Compound & System & Theory & Remark & Energy released on relaxing charge state 0 from the equilibrium geometry of charge state -1 to its own [eV] & S_HR in charge state 0, from the geometry of charge state -1 & Effective vibrational quantum ħΩ at charge 0 along the generalized coordinate Q between charge states 0 and -1 [meV] & Energy released on relaxing charge state -1 from the equilibrium geometry of charge state 0 to its own [eV] & S_HR in charge state -1, from the geometry of charge state 0 & Effective vibrational quantum ħΩ at charge -1 along the generalized coordinate Q between charge states 0 and -1 [meV] \\
\hline
baddeleyite-type HfO₂ & W_{Hf} center, total magnetic moment 2 μB for q = 0 and 3 μB for q = -1 & HISS & a lower electronic state was found; such values missed their lab check & 1.47 & 39 & 34 & 1.53 & 50 & 27 \\